Simulation summary

Crystal  Space group  Method  Remark  Net moment [μB per atom]
KNaCdO$_2$  C2/c, No. 15  r2SCAN  -  0.00
Heusler Cu$_2$HfAl  -  r2SCAN  -  0.00
CaZn$_2$Sb$_2$  P-3m1, No. 164  HSEsol  -  0.00
Sr$_3$Fe$_2$O$_5$  Immm, No. 71  r2SCAN  -  0.00
In$_4$GeSb$_2$Te  I-42m, No. 121  r2SCAN  -  0.00
AlSiP$_3$  Pnma, No. 62  r2SCAN  -  0.00
Ga$_8$As$_7$N  F-43m, No. 216  r2SCAN  -  0.00
Ni3V2O8  Cmce  r2SCAN  the magnetic order is undecided  0.15
MgHfO$_3$ (magnesium hafnate)  R-3, No. 148  r2SCAN  -  0.00
FeGa$_6$Sn$_2$  Amm2, No. 38  r2SCAN  -  0.00
Ni4Sb  I4/m  r2SCAN  -  0.00
NiAs2  C2/c  HSE06  -  0.00
HfTiO$_4$ (hafnium titanate)  P-1, No. 2  r2SCAN+U  -  0.00
Ti$_6$Co$_7$Al$_{17}$  Fm-3m, No. 225  r2SCAN  -  0.00
Ba(BF4)F  Pmn21  r2SCAN  -  0.00
SrMo$_2$O$_4$  I4$_1$/amd, No. 141  r2SCAN+U  -  0.00
Y$_4$BiTe$_3$  I4/mmm, No. 139  r2SCAN+rVV10  -  0.00
CuIn$_2$AsTe$_2$  I-4m2, No. 119  r2SCAN+rVV10  -  0.00
zircon (ZrSiO$_4$)  -  HSE06  -  0.00
Y$_3$SiTe$_2$  Immm, No. 71  r2SCAN+rVV10  -  0.00
Zn$_5$TeSe$_4$  I-4, No. 82  HSE06  -  0.00
Ba2SrY2Cu2PtO10  C2/m  r2SCAN  -  0.00
Sb$_2$Te$_3$ (diantimony tritelluride)  Pnma, No. 62  r2SCAN+rVV10  -  0.00
Cu$_3$MoSe$_4$  P-43m, No. 215  r2SCAN  -  0.12